Calculated properties

Within r²SCAN, MgHfPd6 [P4/mmm] is found to have a real permittivity ε′ at 633 nm of 19 and an imaginary part of the dielectric function at 633 nm of 24. Within r²SCAN, InHfCo2 [Fm-3m] is found to have a plasma energy of 3.74 eV, a root mean square (RMS) electron velocity on the Fermi surface of 5.54 ×10⁵ m/s and a bulk resistivity × electron mean free path of 20.3 ×10⁻¹⁶ Ω m². CaNiP2O7 [P21/c] was studied in r²SCAN+U, where its largest on-site spin moment (sphere-integrated) equals 1.75 Bohr magnetons, its avg. spin splitting (VBM − 1 eV to VBM) equals 0.014 eV and its mean spin splitting ⟨ΔE_s⟩ of the empty bands (lowest 1 eV) equals 0.002 eV. PbLiKF4 [P2_1/m] was studied in r²SCAN, where its calculated E_g (direct) equals 4.88 eV and its calculated SOC-corrected band gap equals 4.47 eV.